* Ti₆Nb₂VZn₃ (space group Cmmm), +2.4% biaxial strain parallel to (001), zero out-of-plane strain: SOGGA11 density of states within about 0.4 eV of the Fermi energy 1.437 states/eV per atom, E(ε) − E(0) 11.37 meV atom⁻¹, mean in-plane normal stress in the tension-positive convention 4.964 GPa
* ZnAl₂HfO₆ (space group R3): RPA@r2SCAN E_form -3.09 eV per atom
* trigonal BaSi2 (space group P-3m1): r2SCAN phonon-induced electrical resistivity parallel to the basal plane at 300 K 27.86 μΩ cm, 300 K lattice-scattering resistivity along c 48.42 μΩ cm, electron-phonon coupling parameter 0.343, average distance an electron travels between collisions at 300 K 9.230 nm
* Sr₂PdLiN (space group P4/mmm): HSE06 average volume per atom 21.6 Å3/atom
* In₃SbSe₂ (space group Immm), at 0.5 GPa: HSE06 density of states within about 0.2 eV of the Fermi energy 0.234 states/eV per atom
* Ba₂CuO₃ (space group Immm): r2SCAN E_form -2.18 eV per atom
* VNb₄N₅ (space group P6̄m2): HSE06 bulk modulus 353 GPa
* TiAgF₆ (space group P1̄), +1% biaxial strain parallel to (001): BLYP calculated E_g 0.22 eV
* CaPdTe (space group F-43m): r2SCAN minimum optical phonon frequency ω_min at the Γ point (imaginary modes negative) 93.84 cm⁻¹
* In3Ga4P4As3 (space group R3m): AK13 hole effective mass m_h* harmonically averaged over directions 0.309 m_e
* Zn4S2SeTe (space group Pm): HISS calculated E_g 2.36 eV
* LiAg₂Si (space group Fm3̄m), in the LiCu₂Si lattice: r2SCAN-L density of states within about 0.2 eV of the Fermi energy 0.197 states/eV per atom, mean Fermi velocity ⟨v_F⟩ 12.20 10⁵ m/s